Simulation summary

Within RPA, on RPBE's structures, the Ti6PdGaN2 (100) surface in Fm-3m, no. 225 is found to have a CO adsorption energy E_ads calculated within the random-phase approximation (RPA) of -2.43 eV.
Within r²SCAN, In6IrO12 in R-3 is found to have an atomic volume of 12.2 A^3/atom.
Within r²SCAN, NiAs-type vanadium phosphide in P6_3/mmc, no. 194 is found to have a crystallographic density D_x of 4.85 g cm⁻³, a cohesive energy of 4.94 eV per atom and a Fermi-level density of states of 0.378 per eV per atom. When VP (P63/mmc) is measured, the density is 4.7 g/cm³ (NiAs type, 298 K).
TiNb2C3 in C2/m, no. 12 was studied in r²SCAN, where its crystallographic density D_x equals 6.85 g cm⁻³, its E_hull (compound itself excluded from the hull) equals -2 meV per atom, its cohesive energy equals 7.50 eV per atom and its Fermi-level density of states equals 0.31 per eV per atom.